First-principles data

| compound | symmetry | method | refractive index in the long-wavelength limit | optical dielectric constant | index of refraction n for 589 nm light | Abbe number | E_onset (direct absorption, α = 1/μm) [eV] | calculated absorption onset energy minus bandgap [eV] |
|---|---|---|---|---|---|---|---|---|
| cubic MoLiCs2Br6 | Fm-3m | r2SCAN+U+rVV10 shifted to the HSE06 gap | 1.94 | 3.78 | 2.01 | 19 | 3.57 | 0.58 |